Within RPBE//rev-vdW-DF2, the reaction Mo(N(CH3)2)4* + O* → Mo(CH3NCH2)(N(CH3)2)3* + OH* on Mo(110) precovered with 4.6 O per nm² (1.75 nm² cell) is found to have an activation barrier from the separately adsorbed reactants of 1.41 eV.